formula; space group; system; theory; remark; result; measured
EuScAl8; C2/m; -; PBEsol; -; calculated bandgap 0.00 eV; -
Hf2TiO6; Immm; -; PBEsol; doubtful; average electron effective mass 2.53 mₑ; -
GeSiO4; Cc; +2% biaxial strain in the (100) plane; revTPSS; -; average volume per atom 16.2 Å³/atom; -
VWN2Se2; P4/mmm; biaxial ε∥ = +1.5%, (001) plane; PBE+D3(BJ); doubtful: the average over energy may be far from the value at the Fermi level itself, and can even change the other way; "electronic density of states near the Fermi level (within about 0.2 eV) 0.605 states/eV per atom; near-EF spin polarization 18.49 %"; -
Na2TiO3; C2/c; uniaxially strained by +0.5% along [001]; PBEsol; doubtful; directionally averaged hole effective mass (harmonic mean) 1.430 mₑ; -
Ge5Si7; P3m1; -; GFN1-xTB (tight binding); doubtful: the gap is so narrow that the bands may be inverted; directionally averaged hole effective mass (harmonic mean) 0.199 mₑ; -
Sn4SiGe3; Cm; -; PBEsol; -; electronic density of states near the Fermi level (within about 0.2 eV) 0.106 states/eV per atom; -
Fe4Co2PtNi; C2/m; -; EAM (force field); without LO-TO splitting; highest Γ-point phonon frequency 290 cm-1; -
AgAlOSe; Pmm2; -; PBE+D3(BJ); -; enthalpy of formation -0.75 eV per atom; -
IrPtO4; Cmmm; uniaxially strained by -1% along [100]; PBE; -; average volume per atom 11.1 Å³/atom; -
AuTlTe2; I-4m2; -; PBEsol+D4; -; lowest zone-center optical phonon frequency (negative if imaginary) 43.79 cm-1; -
Zn2Sn3O8; C2/m; -; LDA; -; calculated Eg^dir 1.466 eV; -
MgHgZn2S4; P3m1; P3m1 ordering, 30% unlike pairs; WC; doubtful: it includes the strain energy of another functional's geometry; enthalpy of formation -0.79 eV per atom; -
FeCoP; Pnma; -; PBEsol; -; average volume per atom 10.5 Å³/atom; -
ordered Sb2S1.5Te1.5; -; sheet, +1% in-plane biaxial strain; PBE+D3(BJ); doubtful; E_vac − E_VBM 5.96 eV; -
SrCaMg4Sb4; P2/m; -; PET-OMat-S (machine-learned potential); -; "polycrystalline shear modulus in the Voigt-Reuss-Hill approximation 24.62 GPa; Young's modulus E in the Hill approximation 60.81 GPa; Poisson's ratio (Hill) 0.235; vL (polycrystal) 4.236 km/s; transverse acoustic velocity vT in polycrystalline form 2.493 km/s; Debye temperature from elastic constants 265.2 K"; -
PtNi3Al4; Pm; uniaxially strained by +3% along [010]; PBEsol; -; "unit cell dimension a 5.032 Å; b lattice parameter 4.042 Å; c-axis lattice parameter 5.256 Å; calculated density 7.743 g/cm^3; mean nearest-neighbor separation 2.433 Å; shortest Al nearest-neighbour distance 2.398 Å"; -
Ti6AlSiC4; P-6m2; -1% uniaxial strain along [11-20]; PBE; -; "electronic density of states near the Fermi level (within about 0.4 eV) 0.323 states/eV per atom; E_strain 1.343 meV/atom; stress along the uniaxial loading direction (positive for tension) -3.303 GPa"; -
Pb2HfTiO6; P4mm; biaxial ε∥ = -1%, (001) plane; PET-OMat-S (machine-learned potential); -; average volume per atom 13.9 Å³/atom; -
ZrTa5C6; P-3m1; uniaxially strained by +1% along [11-20]; PBEsol; -; calculated bandgap 0.00 eV; -
SrCu4As2; R-3m; biaxial ε∥ = -2%, (0001) plane; r2SCAN; -; "electronic density of states near the Fermi level (within about 0.2 eV) 0.242 states/eV per atom; E_strain 9.602 meV/atom; average in-plane stress (tensile positive) -4.350 GPa"; -
nevskite (BiSe); P-3m1; +1.5% biaxial strain in the (0001) plane; PBE+D3(BJ); -; "unit cell dimension a 4.280 Å; c-axis lattice parameter 22.21 Å; calculated density 8.140 g/cm^3; mean nearest-neighbor separation 2.945 Å; shortest Se nearest-neighbour distance 2.882 Å; first-shell Se bond distance (max.) 3.100 Å"; "unstrained BiSe (P-3m1): a = 5.99 Å (298 K); unstrained BiSe (hexagonal, P-3m1): density = 8.4 g/cm³"
ordered PbS0.5Se0.5; P2/m; biaxial ε∥ = -1%, (010) plane; PET-MAD-S 1.6 (machine-learned potential); -; lowest zone-center optical phonon frequency (negative if imaginary) 27.35 cm-1; -
SnPtS4; P2/m; -2.25% equibiaxial strain in (001), other strain components zero; MACE-MPA-0+D3(BJ) (machine-learned potential); without LO-TO splitting; highest Γ-point phonon frequency 336 cm-1; -
Cr2PI; Pmn21; ε = +2% along [001], all other strain components zero; PBE; -; magnetic moment 0.00 Bohr magnetons per atom; -
In3SbSe6; -; sheet, on the lattice of Bi3SbSe6; LDA; doubtful; E_vac − E_VBM 5.89 eV; -
bcc iron; Im-3m; -; LDA; -; incompressibility 250 GPa; bulk modulus = 160 GPa (approximate value)
WTeS6; P4/mmm; -; PET-MAD-S 1.6 (machine-learned potential); -; elastic constant C44 3.48 GPa; -
Nb2O5 (niobia); P21/m; uniaxially strained by -1.2% along [100]; HSE06@PBE; -; calculated Eg^dir 4.811 eV; unstrained Nb2O5 (orthorhombic, Pbam): band gap = 3.5 eV
MnVAsP; P3m1; under 6 GPa pressure; PBEsol; -; "unit cell dimension a 3.135 Å; c-axis lattice parameter 6.108 Å; calculated density 6.762 g/cm^3; mean nearest-neighbor separation 2.321 Å; shortest V nearest-neighbour distance 2.362 Å; first-shell V bond distance (max.) 2.459 Å"; -
zinc blende cadmium selenide; F-43m; -; PBE+D3(BJ); -; incompressibility 50 GPa; CdSe (P63mc): bulk modulus = 53 GPa
cubic perovskite rubidium cadmium trifluoride; -; -; HSEsol; -; calculated Eg^dir 6.831 eV; -